Computed values

Si substituting for Ni at the (011) twin boundary in MnP-type NiSi, one antisite atom per 0.66 nm² / PBEsol (remark: not checked against measurements) / min E$_{seg}$ vs. substitutional solute in bulk NiSi (E$_{seg}$ < 0: segregation favored): -0.39 eV